Computed values

Task: estimate the PBE result for monoclinic HfTa2O4N2 [C2/c].
Answer: density ρ 9.97 g/cm3, energy above the lowest-energy combination of other phases 50 meV/atom and cohesion energy 7.46 eV per atom

Q: What does r2SCAN give for monoclinic SrCa2TeO6 [Pc]?
A: The density ρ is 4.82 g/cm3, the energy above the lowest-energy combination of other phases is 11 meV/atom and the cohesion energy is 5.14 eV per atom.

Q: What does PBE give for Heusler LuPd2In?
A: The density ρ is 10.96 g/cm3, the energy above the lowest-energy combination of other phases is -51 meV/atom, the cohesion energy is 4.30 eV per atom and the total density of states (TDOS) at EF is 0.47 per eV per atom.

Q: What does r2SCAN+rVV10 give for RaPtI6 [R-3]?
A: The density ρ is 6.55 g/cm3, the energy above the lowest-energy combination of other phases is 33 meV/atom and the cohesion energy is 2.91 eV per atom.

Task: estimate the r2SCAN result for TaBeB [P-6m2].
Answer: density ρ 11.26 g/cm3, cohesion energy 6.71 eV per atom and total density of states (TDOS) at EF 0.06 per eV per atom

Q: What does r2SCAN give for orthorhombic LaLuF6 [Pmc2_1]?
A: The density ρ is 6.73 g/cm3, the energy above the lowest-energy combination of other phases is 38 meV/atom and the cohesion energy is 6.10 eV per atom.

Q: What does PBE give for TiMnAs [P-62m]?
A: The density ρ is 7.02 g/cm3, the energy above the lowest-energy combination of other phases is 13 meV/atom, the cohesion energy is 4.72 eV per atom and the total density of states (TDOS) at EF is 0.67 per eV per atom.

In experiments on CrO2 (P42/mnm), the density is 4.9 g/cm³.
Task: estimate the r2SCAN+U result for CrO2 [Pbcn].
Answer: density ρ 4.96 g/cm3, energy above the lowest-energy combination of other phases 35 meV/atom and total density of states (TDOS) at EF 0.21 per eV per atom

Task: estimate the r2SCAN result for trigonal CsGaMo2O8 [P-3].
Answer: density ρ 4.04 g/cm3, energy above the lowest-energy combination of other phases -13 meV/atom and cohesion energy 5.31 eV per atom

Q: What does r2SCAN give for orthorhombic Na2FeO4 [Cmcm]?
A: The density ρ is 2.94 g/cm3, the energy above the lowest-energy combination of other phases is -6 meV/atom and the cohesion energy is 4.07 eV per atom.

Task: estimate the r2SCAN result for tetragonal TiFeCo2Al2 [I4/mmm].
Answer: density ρ 6.45 g/cm3, energy above the lowest-energy combination of other phases 8 meV/atom, cohesion energy 4.81 eV per atom and total density of states (TDOS) at EF 0.14 per eV per atom

Q: What does r2SCAN give for orthorhombic SrBiCuS3 [Pmmn]?
A: The density ρ is 5.35 g/cm3, the cohesion energy is 3.82 eV per atom and the total density of states (TDOS) at EF is 0.418 per eV per atom.

Q: What does r2SCAN give for Mn2OsSi [F-43m]?
A: The density ρ is 11.19 g/cm3, the cohesion energy is 5.08 eV per atom and the total density of states (TDOS) at EF is 0.35 per eV per atom.

Q: What does r2SCAN give for rhombohedral FePdF6 [R-3]?
A: The density ρ is 4.53 g/cm3, the energy above the lowest-energy combination of other phases is 38 meV/atom and the cohesion energy is 3.77 eV per atom.

Task: estimate the r2SCAN+U result for Tl2VF6 [C2/m].
Answer: density ρ 6.66 g/cm3 and energy above the lowest-energy combination of other phases -47 meV/atom

Q: What does r2SCAN+rVV10 give for Rb2AgVSe4 [Fddd]?
A: The density ρ is 4.43 g/cm3, the energy above the lowest-energy combination of other phases is -28 meV/atom and the cohesion energy is 3.57 eV per atom.

Task: estimate the r2SCAN+U+rVV10 result for Li2MnCl4 [Imma].
Answer: density ρ 2.48 g/cm3 and energy above the lowest-energy combination of other phases 0 meV/atom

Q: What does PBE give for LiIrBeSi [F-43m]?
A: The density ρ is 8.45 g/cm3, the energy above the lowest-energy combination of other phases is 14 meV/atom, the cohesion energy is 4.81 eV per atom and the total density of states (TDOS) at EF is 0.42 per eV per atom.

Q: What does r2SCAN+U give for tetragonal Fe2SiO5 [I4_1/amd]?
A: The density ρ is 4.04 g/cm3 and the energy above the lowest-energy combination of other phases is 54 meV/atom.

Task: estimate the r2SCAN+rVV10 result for monoclinic SOF2 [P2_1].
Answer: density ρ 2.40 g/cm3, energy above the lowest-energy combination of other phases -33 meV/atom and cohesion energy 3.57 eV per atom

Task: estimate the r2SCAN result for tetragonal NaCoAlH5 [P4/nmm].
Answer: density ρ 2.97 g/cm3 and cohesion energy 2.82 eV per atom

Task: estimate the r2SCAN+U result for monoclinic Pb2VTcO6 [Cc].
Answer: density ρ 8.04 g/cm3, energy above the lowest-energy combination of other phases 69 meV/atom and total density of states (TDOS) at EF 0.02 per eV per atom

Q: What does r2SCAN give for rhombohedral Y2FeAl3 [R-3m]?
A: The density ρ is 4.48 g/cm3, the energy above the lowest-energy combination of other phases is 25 meV/atom, the cohesion energy is 4.37 eV per atom and the total density of states (TDOS) at EF is 0.77 per eV per atom.

Task: estimate the r2SCAN result for orthorhombic Sc2Hf2ZrPt5 [Cmcm].
Answer: density ρ 13.42 g/cm3, cohesion energy 6.73 eV per atom and total density of states (TDOS) at EF 0.596 per eV per atom